DFT results

Q: What does ωB97X-D3(BJ) give for gaseous SiF2(SH) (name: difluoro(sulfanyl)silicon)?
A: The Hirshfeld charge on the Si atom is 0.41 e, the Hirshfeld charge on each F atom is -0.19 e, the Hirshfeld charge on the sulfanyl ligand is -0.02 e, the Hirshfeld spin population on the Si atom is 0.70, the Hirshfeld spin population on each F atom is 0.06 and the Hirshfeld spin population on the sulfanyl ligand is 0.18.

Task: estimate the r2SCAN result for the Σ25 (534)[11-2] symmetric tilt grain boundary in CsCl-type RhAl.
Answer: shortest Al-Al distance 2.48 Å, shortest Al-Rh distance 2.40 Å and shortest Rh-Rh distance 2.60 Å